Computed values

LAK ΔSCF on r²SCAN geometries run on monoclinic HfO2(010) between TiN(001) electrodes with 7.5 more O per nm², O atom (bonded to 1 Al at 1.83 Å and 2 Hf at 2.02 to 2.19 Å; bonded to the added Al; 1.9 Å into the monoclinic HfO2(010) from the electrode's outer plane) at Al on Ti's site (in the electrode's outer plane) in a stack (remark: atoms' shifts narrowly missed their lab check; one small model of the interface; the oxide's binding energies are probably too high) finished: O 1s XPS peak position in binding energy (E_F = 0, calibrated to one measured peak) = 530.16 eV
HSE06 ΔSCF on r²SCAN+rVV10 geometries run on hydroxylated (-111) face of monoclinic-phase ZrO2 bearing 4.5 bridging OH groups per square nanometer, surface O atom (bonded to H and Zr, and to Hf of the adsorbate; 0.9 Å above the adsorbate-free surface's top heavy atom) beside intact adsorbed Hf(OMe)4, areal coverage of 0.75 per square nanometer (remark: its lab check passed, but had no case like this; a bond of the surface opens) finished: O 1s binding energy (referenced to the vacuum level of the adsorbate-free surface, calibrated to one measured line) = 536.30 eV, O 1s chemical shift referenced to the substrate's own O 1s line = 1.67 eV
r²SCAN ΔSCF on r²SCAN+rVV10 geometries run on adsorbate-free β-Ga2O3(010), surface O atom (bonded to 2 Ga, and to Si of the adsorbate; 0.1 Å above the adsorbate-free surface's top heavy atom; O-Ga 1.90 to 2.23 Å, O-adsorbate Si 1.63 Å) beside reacted SiH(NMe2)3 (split into C4H12N2Si (on Ga and O), H (on Ga) and C2H6N (on Ga)), areal coverage of 0.73 per square nanometer (remark: its lab check passed, but had no case like this; the surface is metastable, as it has a lower form; other products may be lower) finished: O 1s binding energy (referenced to the vacuum level of the adsorbate-free surface, calibrated to one measured line) = 537.13 eV, O 1s chemical shift referenced to the substrate's own O 1s line = 0.79 eV, O 1s CLS in the initial-state approximation, relative to the substrate peak = 0.53 eV, relaxation contribution to the O 1s chemical shift with respect to the substrate peak = 0.26 eV
PBEsol ΔSCF on r²SCAN+rVV10 geometries run on fluorinated monoclinic HfO2(-111), with 18.3 F per nm², O atom (bonded to C and Si, and to Hf of the surface) of intact adsorbed SiMe3(OMe), coverage 0.76 per nm² (remark: its lab check passed, but had no case like this; the surface is metastable, as it has a lower form; a bond of the surface opens) finished: O 1s binding energy (referenced to the vacuum level of the adsorbate-free surface, calibrated to one measured line) = 540.12 eV, O 1s chemical shift referenced to the substrate's own O 1s line = 2.28 eV
HSE06 ΔSCF on r²SCAN+rVV10 geometries run on pristine (101) facet of anatase TiO2, O atom (bonded to O and 2 Ti of the surface) of adsorbed atomic O, areal coverage of 0.86 per square nanometer finished: O 1s binding energy (referenced to the vacuum level of the adsorbate-free surface, calibrated to one measured line) = 538.15 eV, O 1s chemical shift referenced to the substrate's own O 1s line = 2.50 eV
HSE06 ΔSCF on r²SCAN+rVV10 geometries run on fluorinated wurtzite ZnO(10-10), with 11.9 F per nm², O atom (bonded to H and C; donating an H bond to F) of intact adsorbed HCOOH, coverage 0.75 per nm² (remark: its lab check passed, but had no case like this; the surface is metastable, as it has a lower form; at best metastable, as a reacted form is lower) finished: O 1s binding energy (referenced to the vacuum level of the adsorbate-free surface, calibrated to one measured line) = 540.56 eV, O 1s chemical shift referenced to the substrate's own O 1s line = 3.31 eV
HSE06 ΔSCF on r²SCAN+rVV10 geometries run on α-cristobalite SiO2(101) with 4.9 single silanols per nm², O atom (in CH3O3Zn; bonded to 2 O) of the adsorbed product of the step O-ZnMe* + O3 → O-Zn(OOOMe)* (earlier: ZnMe2 binds at O-H and loses Me as CH4), coverage 0.61 per nm² (remark: its lab check passed, but had no case like this; the product may have lower forms; less sure, as electrons probably drifted into a level that the hole pulls down) finished: O 1s binding energy (referenced to the vacuum level of the adsorbate-free surface, calibrated to one measured line) = 540.58 eV, O 1s chemical shift referenced to the substrate's own O 1s line = 2.63 eV
HSE06 ΔSCF on r²SCAN+rVV10 geometries run on OH-terminated amorphous Ta2O5 (4.7 OH nm⁻²), surface O atom (bonded to 2 Ta, and to Ta of the adsorbate; 1.9 Å below the adsorbate-free surface's top heavy atom) beside the adsorbed product of the step O-H* + O-Ta(NMe2)4* → (O)2Ta(NMe2)3* + HNMe2 (earlier: Ta(NMe2)5 binds at O-H and loses NMe2 as HNMe2), areal coverage of 0.79 per square nanometer (remark: its lab check passed, but had no case like this; one small patch, and a learned potential made the glass; the surface is metastable, as it has a lower form; the product may have lower forms) finished: O 1s binding energy (referenced to the vacuum level of the adsorbate-free surface, calibrated to one measured line) = 535.78 eV, O 1s chemical shift referenced to the substrate's own O 1s line = 0.46 eV
LAK ΔSCF on r²SCAN geometries run on amorphous Al2O3 between TaN(001) electrodes with 4.8 more O per nm², O atom (bonded to 1 Si at 1.72 Å and 2 Al at 1.84 Å; bonded to the added Si; 3.9 Å into the amorphous Al2O3 from the electrode's outer plane) at Si on Al's site (2.9 Å into the amorphous Al2O3 from the electrode's outer plane) in a stack (remark: atoms' shifts narrowly missed their lab check; one small model of the interface; the stack has a lower, rebuilt form; the oxide's binding energies are probably too high) finished: O 1s XPS peak position in binding energy (E_F = 0, calibrated to one measured peak) = 533.51 eV
PBEsol ΔSCF on r²SCAN+rVV10 geometries run on Ru(0001)-(2×2) with 0.25 ML of O in hcp sites, surface O atom (bonded to Ru, and to W of the adsorbate; 0.9 Å above the adsorbate-free surface's top heavy atom) beside the adsorbed product of the step WF6 → WF5* + F*, areal coverage of 0.99 per square nanometer (remark: its lab check passed, but had no case like this; the product may have lower forms) finished: O 1s core-level binding energy (CLBE, Fermi-level reference, aligned to one measured peak) = 530.89 eV
r²SCAN ΔSCF on r²SCAN+rVV10 geometries run on AlN(10-10), with one OH on each top Al and one H on each top N, surface O atom (bonded to Al, and to Hf of the adsorbate; level with the adsorbate-free surface's top heavy atom) beside reacted Hf(NMe2)4 (split into C6H18HfN3 (on O) and C2H7N (with H from the slab, with no bond to the surface)), coverage 1.08 per nm² (remark: its lab check passed, but had no case like this; the surface is metastable, as it has a lower form; other products may be lower) finished: O 1s binding energy (referenced to the vacuum level of the adsorbate-free surface, calibrated to one measured line) = 534.07 eV
RPBE ΔSCF on r²SCAN+rVV10 geometries run on adsorbate-free W(110), O atom (bonded to H and O) of intact adsorbed H2O2, areal coverage of 0.88 per square nanometer (remark: its lab check passed, but had no case like this; at best metastable, as a reacted form is lower) finished: O 1s core-level binding energy (CLBE, Fermi-level reference, aligned to one measured peak) = 531.06 eV
r²SCAN ΔSCF on r²SCAN+rVV10 geometries run on hydroxyl-covered hexagonal La2O3(0001) bearing 10.0 OH groups per square nanometer, surface O atom (bonded to 4 La; 3.4 Å below the adsorbate-free surface's top heavy atom) beside reacted SiCl4 (split into Cl3Si (on O) and Cl (on La)), areal coverage of 0.83 per square nanometer (remark: its lab check passed, but had no case like this; one of several forms of this termination; the surface is metastable, as it has a lower form; other products may be lower; a little less sure, as it converged slowly) finished: O 1s binding energy (referenced to the vacuum level of the adsorbate-free surface, calibrated to one measured line) = 531.61 eV
HSE06 ΔSCF on r²SCAN+rVV10 geometries run on bare 4H-SiC(11-20), O atom (in C5H7O2; bonded to C, and to Si of the surface; one of 2 alike) of reacted acetylacetone (enol) (split into C5H7O2 (on C and Si) and H (on C)), coverage 0.93 per nm² (remark: other products may be lower) finished: O 1s binding energy (referenced to the vacuum level of the adsorbate-free surface, calibrated to one measured line) = 536.69 eV
PBEsol ΔSCF on r²SCAN+rVV10 geometries run on clean NiSi(010) (Pnma setting, b the shortest axis), O atom (bonded to C, and to Si of the surface) of intact adsorbed Cr(CO)6, areal coverage of 0.89 per square nanometer (remark: its lab check passed, but had no case like this; the thin slab distorts; the surface is metastable, as it has a lower form; at best metastable, as a reacted form is lower) finished: O 1s core-level binding energy (CLBE, Fermi-level reference, aligned to one measured peak) = 531.46 eV
r²SCAN ΔSCF on r²SCAN+rVV10 geometries run on α-Al2O3 (0001) (hydroxylated, bridging OH: 15.3 nm⁻²), surface O atom (bonded to H and 2 Al, and to Al of the adsorbate; donating 2 H bonds to O; level with the adsorbate-free surface's top heavy atom; one of 2 alike) beside the adsorbed product of the step O-AlMe2* → O-Al(CH2)* + CH4 (earlier: AlMe3 monomer binds at O-H and loses Me as CH4), areal coverage of 0.73 per square nanometer (remark: its lab check passed, but had no case like this; the product may have lower forms) finished: O 1s binding energy (referenced to the vacuum level of the adsorbate-free surface, calibrated to one measured line) = 536.07 eV, O 1s chemical shift referenced to the substrate's own O 1s line = 1.83 eV, O 1s CLS in the initial-state approximation, relative to the substrate peak = 1.18 eV, relaxation contribution to the O 1s chemical shift with respect to the substrate peak = 0.65 eV
r²SCAN ΔSCF on r²SCAN+rVV10 geometries run on Ge(100)-(2×1), with one H on each dimer atom, O atom (in HO3Ru; bonded to H and Ru, and to Ge of the surface) of reacted RuO4 (split into GeHO3Ru (with GeH from the slab, on Ge) and O (on Ge)), coverage 0.78 per nm² (remark: its lab check passed, but had no case like this; other products may be lower; less sure, as electrons probably drifted into a level that the hole pulls down) finished: O 1s binding energy (referenced to the vacuum level of the adsorbate-free surface, calibrated to one measured line) = 535.95 eV
PBEsol ΔSCF on r²SCAN+rVV10 geometries run on structurally distorted (100)-oriented cubic TaN with a bare surface, O atom (in OS; bonded to S, and to Ta of the surface) of reacted SOCl2 (split into OS (on Ta) and 2 × Cl (on Ta)), areal coverage of 0.65 per square nanometer (remark: its lab check passed, but had no case like this; the thin slab distorts; the surface is metastable, as it has a lower form; the slab is probably too thin, so it may be 0.4 eV off; other products may be lower) finished: O 1s core-level binding energy (CLBE, Fermi-level reference, aligned to one measured peak) = 530.91 eV
RPBE ΔSCF on r²SCAN+rVV10 geometries run on adsorbate-free Pd(111), O atom (bonded to C, and to Pd of the surface; accepting an H bond from O) of intact adsorbed acetylacetone (enol), areal coverage of 0.95 per square nanometer (remark: its lab check passed, but had no case like this) finished: O 1s core-level binding energy (CLBE, Fermi-level reference, aligned to one measured peak) = 530.28 eV
HSE06 ΔSCF on r²SCAN+rVV10 geometries run on OH-terminated amorphous InGaZnO4 (6.9 OH nm⁻²), surface O atom (bonded to Ga, and to Zr of the adsorbate; 0.1 Å above the adsorbate-free surface's top heavy atom) beside the adsorbed product of the step O-H* + O-Zr(NEtMe)3* → (O)2Zr(NEtMe)2* + HNEtMe (earlier: Zr(NEtMe)4 binds at O-H and loses NEtMe as HNEtMe), areal coverage of 0.86 per square nanometer (remark: its lab check passed, but had no case like this; one small patch, and a learned potential made the glass; the surface is metastable, as it has a lower form; the product may have lower forms) finished: O 1s binding energy (referenced to the vacuum level of the adsorbate-free surface, calibrated to one measured line) = 535.06 eV, O 1s chemical shift referenced to the substrate's own O 1s line = 0.52 eV
HSE06 ΔSCF on r²SCAN+rVV10 geometries run on dimerized (100) surface of Si0.5Ge0.5 with (2×1) periodicity and one chlorine atom adsorbed on each dimer atom, O atom (bonded to O, and to Si of the surface; O-O 1.51 Å, O-surface Si 1.66 Å) of intact adsorbed O2, areal coverage of 0.82 per square nanometer (remark: one random arrangement of the alloy; at best metastable, as a reacted form is lower; a bond of the surface opens; less sure, as electrons probably drifted into a level that the hole pulls down) finished: O 1s binding energy (referenced to the vacuum level of the adsorbate-free surface, calibrated to one measured line) = 537.88 eV
r²SCAN ΔSCF on r²SCAN+rVV10 geometries run on Ir(111), with a quarter layer of O in fcc hollows (2×2), O atom (bonded to H and Si, and to Ir of the surface; donating an H bond to O) of intact adsorbed SiMe3(OH), coverage 0.98 per nm² (remark: its lab check passed, but had no case like this) finished: O 1s core-level binding energy (CLBE, Fermi-level reference, aligned to one measured peak) = 532.13 eV
PBEsol ΔSCF on r²SCAN geometries run on amorphous SiO2 capacitor with TaN(001) electrodes and 4.0 excess O atoms per nm², O atom (bonded to 1 Si at 1.66 Å and 1 Ta at 1.92 Å with an angle of 141°; 2.7 Å from the defect's centre; 2.2 Å into the amorphous SiO2 from the electrode's outer plane) at interstitial N (2.0 Å into the amorphous SiO2 from the electrode's outer plane) in a stack (remark: atoms' shifts narrowly missed their lab check; one small model of the interface; atoms move off their sites; the oxide's binding energies are probably too high) finished: O 1s XPS peak position in binding energy (E_F = 0, calibrated to one measured peak) = 530.73 eV
PBEsol ΔSCF on r²SCAN+rVV10 geometries run on bare (100) face of diamond, reconstructed 2×1 with symmetric dimers, O atom (bonded to Mo, and to C of the surface) of intact adsorbed MoO2Cl2, areal coverage of 0.99 per square nanometer (remark: its lab check passed, but had no case like this; partly dissociated, with a bond stretched by over 18%) finished: O 1s binding energy (referenced to the vacuum level of the adsorbate-free surface, calibrated to one measured line) = 537.09 eV
r²SCAN ΔSCF on r²SCAN+rVV10 geometries run on NH-terminated TiN(111) (1 ML of NH on the sites of the next N layer), O atom (in HO2; bonded to H and O, and to Ti of the surface; donating an H bond to N) of reacted O3 (split into HO2 (with H from the slab, on Ti) and O (on Ti)), areal coverage of 1.08 per square nanometer (remark: its lab check passed, but had no case like this; an idealized termination; other products may be lower) finished: O 1s core-level binding energy (CLBE, Fermi-level reference, aligned to one measured peak) = 532.64 eV
HSE06 ΔSCF on r²SCAN+rVV10 geometries run on bare MgO(100), surface O atom (bonded to 4 Mg, and to Si of the adsorbate; 0.3 Å above the adsorbate-free surface's top heavy atom) beside intact adsorbed SiH2I2, coverage 0.71 per nm² (remark: its lab check passed, but had no case like this) finished: O 1s binding energy (referenced to the vacuum level of the adsorbate-free surface, calibrated to one measured line) = 535.53 eV, O 1s chemical shift referenced to the substrate's own O 1s line = 1.83 eV
PBEsol ΔSCF on r²SCAN geometries run on amorphous SiO2 layer between (110)-oriented tungsten electrodes with an additional 1.8 oxygen atoms per square nanometre, O atom (bonded to 2 Si at 1.63 Å and 1 La at 2.71 Å; bonded to the added La; 4.5 Å into the amorphous SiO2 from the electrode's outer plane) at La on Si's site (3.0 Å into the amorphous SiO2 from the electrode's outer plane) in a stack (remark: atoms' shifts narrowly missed their lab check; one small model of the interface; the stack has a lower, rebuilt form; includes a wider rearrangement of the stack; atoms move off their sites; the oxide's binding energies are probably too high) finished: O 1s XPS peak position in binding energy (E_F = 0, calibrated to one measured peak) = 533.49 eV
r²SCAN ΔSCF run on monoclinic HfO2(001) between Ti3AlC(001) electrodes, added O atom (bonded to 1 Al at 1.86 Å and 2 Hf at 2.02 to 2.20 Å; 1.9 Å into the monoclinic HfO2(001) from the electrode's outer plane) at interstitial O (1.9 Å into the monoclinic HfO2(001) from the electrode's outer plane) in a stack (remark: atoms' shifts narrowly missed their lab check; one small model of the interface; the stack's own moments are left out; the oxide's binding energies are probably too high) finished: O 1s XPS peak position in binding energy (E_F = 0, calibrated to one measured peak) = 530.90 eV
PBEsol ΔSCF on r²SCAN+rVV10 geometries run on CoSi2(111) (bare, Si-Co-Si termination), O atom (in O3Ru; bonded to Ru, and to Si and Co of the surface) of reacted RuO4 (split into O3Ru (on Co and Si) and O (on Co and Si)), areal coverage of 0.91 per square nanometer (remark: its lab check passed, but had no case like this; other products may be lower) finished: O 1s core-level binding energy (CLBE, Fermi-level reference, aligned to one measured peak) = 530.66 eV
r²SCAN ΔSCF on r²SCAN+rVV10 geometries run on bare In0.5Ga0.5As(110), O atom (bonded to H and C, and to Ga of the surface) of intact adsorbed iPrOH, coverage 0.69 per nm² (remark: its lab check passed, but had no case like this; the alloy is an ordered stand-in) finished: O 1s binding energy (referenced to the vacuum level of the adsorbate-free surface, calibrated to one measured line) = 538.07 eV
PBEsol ΔSCF on r²SCAN+rVV10 geometries run on adsorbate-free Ta(110), O atom (bonded to H and C, and to 2 Ta of the surface) of intact adsorbed acetic acid, areal coverage of 0.81 per square nanometer (remark: at best metastable, as a reacted form is lower) finished: O 1s core-level binding energy (CLBE, Fermi-level reference, aligned to one measured peak) = 534.21 eV
r²SCAN ΔSCF on r²SCAN+rVV10 geometries run on adsorbate-free Cu(111), O atom (bonded to C and Ge, and to Cu of the surface; O-C 1.43 Å, O-Ge 1.87 Å, O-surface Cu 2.04 Å) of intact adsorbed Ge(OMe)4, areal coverage of 1.14 per square nanometer (remark: its lab check passed, but had no case like this; at best metastable, as a reacted form is lower) finished: O 1s core-level binding energy (CLBE, Fermi-level reference, aligned to one measured peak) = 531.11 eV